{"formula": "TiBaF₆", "case": "(11-20) film, about 7 Å thick, with Cl for the outermost F", "xc": "DFT (PBEsol)", "electron affinity [eV]": 5.23}
{"formula": "CaKRbH₄(1 0 0)", "sg": "I4mm", "case": "4.4 Å film", "xc": "DFT (PBEsol)", "electron affinity [eV]": 0.79}
{"formula": "GeSiC(1 1 0)", "sg": "I4₁md", "case": "14.2 Å film", "xc": "r2SCAN+SOC", "electron affinity [eV]": 5.00}
{"formula": "Au₂SrSiSe₄(1 0 0)", "sg": "I222", "case": "9.8 Å film", "xc": "SCAN+rVV10", "electron affinity [eV]": 3.49}
{"formula": "CdGa2HfO6", "sg": "P-3m1", "case": "(11-20) surface, 3.4 Å film", "xc": "HISS", "electron affinity [eV]": 3.35}
{"formula": "NiKCs₂F₆(1 1 0)", "sg": "Fm-3m", "case": "9.4 Å film", "xc": "DFT (PBEsol)", "remark": "doubtful: the cell isn't fully relaxed", "electron affinity [eV]": 4.96}
{"formula": "Sn₃VSSe₇", "sg": "Pm", "case": "sheet, 1 layer", "xc": "r2SCAN+D3(BJ)", "electron affinity [eV]": 5.79}
{"formula": "BaSiTe₃(0 0 1)", "sg": "P-1", "case": "7.9 Å film", "xc": "PBEsol+D3(BJ)", "electron affinity [eV]": 3.74}
{"formula": "TiSi3C4", "sg": "Cm", "case": "(010) surface, 7.8 Å film", "xc": "DFT-LDA", "electron affinity [eV]": 4.06}
{"formula": "Bi2O2BrI", "case": "neutral I-on-Br antisite in a sheet, 24-atom cell", "xc": "DFT (r2SCAN)", "remark": "doubtful", "electron affinity [eV]": 4.78}
{"formula": "Mg3BN3", "sg": "P4/mmm", "case": "(110) surface, 10.9 Å film", "xc": "TPSS", "electron affinity [eV]": 3.05}
{"formula": "AuLiS₂(1 0 0)", "sg": "C2/m", "case": "13.4 Å film", "xc": "HSEsol", "electron affinity [eV]": 5.36}